Calculated properties

Crystal  Space group  Case  Theory  Remark  Result
cubic RuAl  Pm-3m  randomly distributed W_Al substitutional defects, mean over directions with stationary atoms, defect-to-lattice-site ratio 6.1:100, or 12% of the aluminum positions  r²SCAN + Kubo-Greenwood on PBEsol geometries  -  ρ0 31.7 micro-ohm cm; concentration-normalised residual resistivity of the defects 5.2 μΩ cm per % of sites
ordered Hf0.5Zr0.5O2  Pc  Ga-Ti pair (Ga_{Hf}–Ti_{Hf}), polar orthorhombic phase, Hf and Zr in alternate (001) planes, charge 0, spin 1/2, about C1 symmetry, nucleus: Ti with 7 O at 1.85 to 2.38 Å, part of the defect, 1.85 Å from the atom with the most spin  HSE  transition-metal guests' couplings missed their lab check; a lower, rearranged state exists; much of the isotropic part may be the PAW potential's error; the orbital term is left out, and may be large  ⁴⁷Ti isotropic hyperfine coupling constant 3.94 MHz
ZrO2 (polar orthorhombic, No. 29) doped with La and Mo on 12.5% and 6.25% of the cation sites respectively  -  σ = 0, single SQS configuration, Zr26La4Mo2O64  GGA-PBEsol  -  ⟨ε^S⟩, static relative permittivity 31.4; long-axis (a) static dielectric constant, strain-clamped 24.3; static dielectric constant along b at fixed strain 35.1; low-frequency dielectric constant along [001], the polar axis, at constant strain 34.8
hydroxylated m-HfO2(-111) surface with 2.3 nm⁻² terminal and 2.3 nm⁻² bridging OH  -  reaction O-H* + SnCl4 → O-SnCl3* + HCl (first ligand exchange), in-plane supercell area of 1.31 nm²  transition-state theory on rev-vdW-DF2//r²SCAN+rVV10  r2SCAN+rVV10 missed its lab check on barriers; a lower path may exist  log10 reaction rate (s⁻¹ per free site, from the gas, 1 Torr, 400 °C) 4.2; log10(k/s⁻¹) from the adsorbed state at 100 °C -1.1; log10(k/s⁻¹) from the adsorbed state at 200 °C 1.9; log10(k/s⁻¹) from the adsorbed state at 300 °C 3.8; log10(k/s⁻¹) from the adsorbed state at 400 °C 5.2
Ru(0001), with a quarter layer of O in hcp hollows (2×2)  -  reacted WCl6 (split into Cl4W (on O and Ru) and 2 × Cl (on Ru)), coverage 0.99 per nm²  r²SCAN on r²SCAN+rVV10 geometries  other products may be lower  Φ_(surface+adsorbate) 5.60 eV
Si  Fd-3m  interstitial Al at the 90° Shockley partial, Burgers vector 1/6⟨112⟩, line along ⟨110⟩, glide plane (111), core structure: glide set, with the single-period reconstruction, one defect per 15.4 Å of line  dielectric-dependent r²SCAN hybrid on r²SCAN geometries  the same calculation in r2SCAN missed its lab check; the clean core has a lower form, which was corrected for  Eb to the dislocation (q = +1, Eb > 0 attractive) 0.95 eV
m-ZrO2  -  Ge-Mg pair (Ge_{Zr}–Mg_{Zr}), charge -1, spin 1/2, about C1 symmetry, nucleus: O with 3 Zr at 2.12 to 2.16 Å and 1 O at 2.14 Å, 2.14 Å from the atom with the most spin  DD-PBE0 on HSE06 geometries  this charge is never the stable one  isotropic hyperfine interaction with the oxygen-17 nucleus -66.9 MHz; anisotropic part b of the ¹⁷O hyperfine interaction (A∥ = a_iso + 2b) -66.2 MHz; ¹⁷O quadrupole coupling constant -5.42 MHz; Voronoi spin population of the atom 0.401 electrons
H interstitial in low-density amorphous InGaZnO4 (4.75 g/cm³)  -  168-atom supercell, sample 4, EF at the CBM, referenced to ½H2  HSE  a learned potential made the glass; the activation energy is too high, to judge by measurements  E_f + Em (lowest formation energy, long-range migration barrier), q = +1 0.25 eV
the reaction Al(C2H5)F* → Al(C2H5)* + F* on Al-terminated Ni2Al3(10-11)  -  -  RPBE//rev-vdW-DF2  this method puts whole depositions too far uphill  ΔEr (each adsorbed species calculated separately) -0.35 eV
H in place of one Si atom 4.5 Å below the Si-terminated IrSi(011) surface  -  axes b < a < c, H sits at the side of the vacancy, whose formation is included  rev-vdW-DF2  a whole plane shifted sideways, so it may depend on the slab's size  vertical position of H above the clean surface's outermost atoms -4.13 Å; H offset from the lattice site 1.05 Å; nearest-neighbor H–Ir distance 1.73 Å; Bader effective charge of H -0.07 e; largest host-lattice atomic displacement u_max 0.41 Å
reaction AlH3(N(CH3)3)* → AlH2(N(CH3)3)* + H* on Al-terminated γ-TiAl(110) precovered with 8.8 CH3 per nm²  -  in-plane cell area 1.37 nm²  optB88-vdW//rev-vdW-DF2  the same calculation in rev-vdW-DF2 missed its lab check on clean surfaces' barriers; the surface itself rearranges; counts from the reactant's rearranged layer; the search may have missed a lower arrangement of the layer; may include a further rebuilding of the surface; the layer is metastable  ETS − E(gas-phase reactant) -0.69 eV; TS energy shift, covered minus clean surface, gas-referenced 0.85 eV
4H-SiC  P63mc  Ca on the Si site, 4H polytype, charge 0, spin 1, on the quasi-cubic site of Si, about Cs symmetry, nucleus: Si with 4 C at 1.87 to 1.89 Å, 4.49 Å from the atom with the most spin, mean of 2 alike  PBEsol on HSE06 geometries  the isotropic part lacks core polarization  isotropic hyperfine constant a(²⁹Si) -4.50 MHz; anisotropic ²⁹Si hyperfine constant b (A∥ = a + 2b) -0.97 MHz
gaseous Hdmamp  -  name: 1-dimethylamino-2-methyl-2-propanol  binary-encounter-Bethe (BEB) theory on G0W0 levels//ωB97X-D3(BJ)  not checked against measurements  total cross section for ionization by electron impact at 70 eV 21.6 Å²; total cross section for ionization by electron impact at 100 eV 21.2 Å²; total cross section for ionization by electron impact at 200 eV 17.0 Å²; total cross section for ionization by electron impact at 500 eV 10.0 Å²; total cross section for ionization by electron impact at 1000 eV 6.09 Å²
GaAs  -  vanadium on the Ga site, charge -1, spin 3/2, about C3v symmetry, nucleus: As with 3 Ga at 2.42 Å and 1 V at 2.50 Å, 2.5 Å from the atom with the most spin  PBEsol on HSE06 geometries  the isotropic part lacks core polarization; in a test radical the isotropic part was over 25% off the all-electron value  A_iso(⁷⁵As) -27.8 MHz; ⁷⁵As anisotropic hyperfine constant b (A∥ = a + 2b) -2.84 MHz
a-Ga-Zn-O (cation ratio Ga:Zn = 1:5)  -  Zn atom (bonded to 4 O; 3.14 Å from the defect) at an O vacancy holding one H (charge +1; as H on metal; the missing O was bonded to 4 Zn; nearest metals Zn at 1.8 Å, Zn at 1.9 Å, Zn at 2.6 Å, Zn at 2.7 Å and Zn at 3.1 Å)  r²SCAN  not checked against measurements; a learned potential made the glass; without the cell's charged background, about 0.2 eV higher per unit of positive charge; with the core hole its sign may differ  initial-state chemical shift of the Zn 1s binding energy from its mean in the defect-free film 0.26 eV; defect-induced initial-state shift in the Zn 1s binding energy of the same atom -0.02 eV
otherwise H-covered C(001)-2×1 (diamond)  -  reaction CH3* + H* → CH4(g) (recombinative desorption) at the two atoms of one dimer (C-CH3 and C-H), A = 1.01 nm² per surface cell  HSE06-D3(BJ)//r²SCAN+rVV10  not checked against measurements  energy change of reaction, final state = separated products 3.14 eV; reaction energy, final state = products on the surface before desorption 2.99 eV; E_des (product) 0.15 eV
amorphous Ga2O3 (a-Ga2O3)  -  Ga atom (bonded to 4 O; to 5 O without the defect; 2.76 Å from the defect) at interstitial H (charge +1; as a hydroxyl; nearest metals Ga at 2.5 Å, Ga at 2.5 Å, Ga at 2.6 Å, Ga at 2.8 Å and Ga at 2.8 Å)  r²SCAN  not checked against measurements; a learned potential made the glass; without the cell's charged background, about 0.2 eV higher per unit of positive charge; with the core hole its sign may differ  initial-state chemical shift of the Ga 1s binding energy from its mean in the defect-free film 0.34 eV; defect-induced initial-state shift in the Ga 1s binding energy of the same atom 0.18 eV
triclinic ordered GeSe0.25S0.75  P-1  Pt on the Ge site, ordered-alloy host, defect on the 2i Wyckoff position with 2 S and 1 Se neighbours (mean distance 2.48 Å), growth extreme that favours the defect, μ_Pt − μ_Pt(elemental) = -1.48 eV, μ_Ge − μ_Ge(elemental) = 0 eV  r²SCAN+rVV10 with HSE06 band edges  the defect may not keep this charge in a larger cell; not checked against measurements  defect formation energy at the valence band maximum (q = +2) 2.47 eV
(V_O + F) near the interface of amorphous SiO2 with overlying monoclinic HfO2(001)  -  within monoclinic HfO2, 5.9 Å away from interface no. 1  HSE  one site in one model; this method missed its lab check  a_iso (177Hf, atom with the most spin, q = 0) -17.0 MHz
CuAu-I ordered InGaAs2  P-4m2  Be on Ga's site next to interstitial H, In and Ga in alternate (001) planes (the real alloy is mostly random), charge 0  r²SCAN  such values missed their lab check; one k-point can split like atoms by about 0.3 eV  As 3d BE(defective) − BE(pristine), initial state only, 2-atom mean for the lower-valued of 2 kinds of site at 2.5 Å from the defect centre -0.16 eV; As 3d BE shift vs. defect-free bulk in the initial-state approximation (single atom 2.5 Å from the defect centre, higher-valued of 2 environments at this distance) 0.36 eV; initial-state shift in As 3d core-electron binding energy (ΔCEBE) from its perfect-crystal value, for a single atom 2.7 Å from the defect center -0.21 eV; initial-state As 3d core-level binding-energy shift relative to the perfect crystal, averaged over 2 atoms 4.6 Å from the defect center 0.03 eV; initial-state shift in As 3d core-electron binding energy (ΔCEBE) from its perfect-crystal value, for a single atom 5.2 Å from the defect center -0.04 eV
1L MoS2 with 1.4 F_S substitutions per nm²  -  recoil ejection of F from the surface, outward normal impulse on the fluorine atom, bound to the surface via 3 molybdenum neighbors and recessed 0.27 Å from the highest atom, 1.40 nm² simulation cell at 0 K  HSE06 on r²SCAN geometries  not checked against measurements  unrelaxed removal energy of neutral F (all atoms fixed) 4.11 eV
hydrogen interstitial defect in amorphous In-Al-Zn oxide of metal composition In:Al:Zn = 3:1:2  -  154-atom supercell, sample 6  HSE06 (relaxed in HSE06) + transition-state theory with r²SCAN prefactors  a learned potential made the glass; the activation energy is too high, to judge by measurements on In-Ga-Zn oxides  log₁₀(D / cm² s⁻¹) in charge state +1 at 100 °C -15.5; log₁₀(D / cm² s⁻¹) in charge state +1 at 200 °C -12.7; log₁₀(D / cm² s⁻¹) in charge state +1 at 300 °C -10.8; log₁₀(D / cm² s⁻¹) in charge state +1 at 400 °C -9.5
pristine (111) facet of Ir  -  ordered monolayer of the phosphonic acid C6H2F5O3P (R-PO(OH)2 → RPO3H* + ½ H2, R = pentafluorophenyl), 3.93 molecules per square nanometre, with 2 in the computational cell  optB88-vdW on rev-vdW-DF2 geometries  this kind of calculation missed its lab check; such changes were mostly too negative; noisy by about 0.05 eV  coating-induced work function change -0.75 eV
gaseous InMe2(iPr-amd)  -  name: (N,N'-diisopropylacetamidinato)dimethylindium  B2GP-PLYP-D3(BJ)//ωB97X-D3(BJ)  not checked against measurements  vertical ionization energy 7.43 eV; AIE 7.10 eV
reaction of the F⁻ anion with WO2(OH)–OWO2OH (model compound for WO3) that cleaves the W–O linkage in water  -  pathway with the entering group first bound to the metal, at 1 M etchant with 3 more explicit waters  LC-ωPBE-D3(BJ)/SMD//B3LYP-D4  this method missed its lab check; rough, as its top isn't a saddle; the metal has fewer neighbors than in many solids, so may react far more easily than its film; the metal may hold too few waters; ωB97M-V's barriers on metals are below measured ones; forms with a further bridge, which can be much lower, were left out  overall free-energy barrier ΔG‡ (25 °C, largest climb from the reactants or any earlier minimum) 33.4 kJ/mol; log10 of the Eyring rate constant per bond (s⁻¹) at 25 °C and 1 M etchant 6.9
Ge(100)-(2×1), with one OH and one H on each dimer, and every OH on the same side of the row  -  Cl atom (in Cl3Zr; bonded to Zr; one of 3 alike) of reacted ZrCl4 (split into Cl3HOZr (with OH from the slab, on O) and Cl (on Ge)), coverage 0.78 per nm²  r²SCAN on r²SCAN+rVV10 geometries  other products may be lower  ground-state partial charge on Cl from Bader analysis -0.63 e; final-state Bader charge of Cl, including the core-hole charge 0.09 e; number of electrons gained by the adsorbate on core-hole formation from Bader analysis, which overestimates the charge transfer 0.21; peak-to-peak variation of the initial-state chlorine 2p3/2 shift among like atoms 0.60 eV
Hf0.75Zr0.25O2 (Pca2₁) doped with Ti at 3.12% of the cation sublattice  -  stress-free, one Hf23Zr8TiO64 SQS, monodomain, 1 = long axis, 3 = polarization direction with fluorite as the nonpolar reference  HSE  not checked against measurements  stress-form piezoelectric constant (e33) -1.57 C/m²; stress-form piezoelectric constant (e31) -2.49 C/m²; stress-form piezoelectric constant (e32) -1.79 C/m²; stress-form piezoelectric constant (e15) -0.46 C/m²; stress-form piezoelectric constant (e24) 0.51 C/m²
reaction Al(hfac)(CH3)* → Al(hfac)* + CH3* on Al/Cu-terminated η2-CuAl(001) (axes b < c < a)  -  hfac: hexafluoroacetylacetonate  RPBE//rev-vdW-DF2  -  forward barrier Ea,fwd, referenced to the adsorbed reactant 1.10 eV
bare Al(111)  -  O atom (in CH2O; bonded to C, and to 2 Al of the surface) of the adsorbed product of the step OMe* → H2C=O* + H* (earlier: OMe is adsorbed alone), coverage 0.91 per nm²  PBEsol ΔSCF on r²SCAN+rVV10 geometries  its lab check passed, but had no case like this; the product may have lower forms  O 1s binding energy (referenced to the Fermi level, calibrated to one measured line) 532.05 eV
extra carbon atom in an interstitial position near the SiO2/SiC(1-100) boundary (4H polytype)  -  0.9 Å into the 4H-SiC from interface 1, bonded to 3 C at charge +2, bonded to 3 C + 1 Si at charge -2  HSE  one site in one model; the defect moves or rebonds away from this site  net spin moment, q = 0 0.00 μB; d(C–C), shortest bond of the C atom, q = 0 1.412 Å; q_IAO(C), charge state 0 0.12 e
zinc-blende ZnSe  F-43m  interstitial F, in the lowest form on its migration path  HSE  not checked against measurements  elastic dipole P at charge -1, Fermi level at the valence band maximum, with Pij = P δij (positive for expansion of the host) 2.1 eV
gas-phase ion-pair formation e⁻ + PMe2(NEtMe) → PMe2⁻ + NEtMe⁺ (rearranged) + e⁻  -  -  ωB97M-V//ωB97X-D3(BJ)  not checked against measurements  thermodynamic energy threshold E_thr at 0 K 7.56 eV